First-principles data

Ge3Si [Cm] | PBEsol | lattice parameter a 13.17 Å | unit-cell parameter b 3.982 Å | c-axis length 11.22 Å
trigonal Ga₄Te₂SeS [P3m1] | PBE+D3(BJ) | lattice parameter a 3.896 Å | c-axis length 32.12 Å
cubic ordered Ta₀.₅Nb₀.₅ [Pm3̄m], (110) surface plane, film thickness 11.6 Å | PBEsol | average nearest-neighbour interatomic distance 2.776 Å | slab thickness between the outermost nuclei 9.117 Å | minimum nearest-neighbour distance 2.746 Å
cubic lanthanum hexaboride (LaB₆) [Pm3̄m], substitutional zirconium impurity at the lanthanum site, on 1 of 4 sublattice sites | r2SCAN | density of states N(E) averaged over approximately E_F ± 0.4 eV 0.132 states/eV per atom
monoclinic MoSeTe [Cm], 2D sheet, 2 layers thick | HSE06@PBE | calculated bandgap 1.48 eV
hcp Fe [P63/mmc], (0001) surface, 9.6 Å film | rSCAN (remark: doubtful) | E_vac − E_F 5.30 eV; vs lab value: Fe (bcc, Im-3m): work function 4.6 eV
hexagonal tungsten mononitride [P6̄m2], (112̄0) surface plane, film thickness 5.7 Å | PET-OMAD-S (machine-learned potential) | specific surface energy 1.82 J m-2
tetragonal In₆AsSb₅ [P4̄m2], substitutional cadmium impurity at the indium site (site 3 of 3), on 1 of 12 sublattice sites | PBEsol (remark: doubtful: a missing or small moment may come from starting with too little spin, or none) | net magnetic moment of the simulation cell (spin only) 0.000 μB | maximum local spin moment 0.000 μB